Computed values

WS3 (space group Pm-3m) was studied in r2SCAN meta-GGA (remark: doubtful: it includes the strain energy of another functional's geometry), where its energy relative to the P6/mmm phase equals 47.66 meV atom⁻¹.